DFT results

| Crystal | Case | Functional | Bader charge of Sc (one atom 3.6 Å from the defect's centre) [e] | Bader charge of O (mean over 2 atoms 3.7 Å from the defect's centre) [e] | Bader charge of O (one atom 3.9 Å from the defect's centre) [e] | Bader charge of Sc (one atom 4.3 Å from the defect's centre) [e] | Bader charge of Sc (one atom 4.5 Å from the defect's centre) [e] |
|---|---|---|---|---|---|---|---|
| bixbyite Sc2O3 | pair made of a substitutional Mg impurity at the Sc site and a substitutional Mg impurity at the Sc site, 0 charge state, on two scandium sites, one coordinated by 6 O at 2.08 to 2.16 Å and the other by 6 O at 2.12 Å | r2SCAN | 2.08 | -1.42 | -1.41 | 2.07 | 2.07 |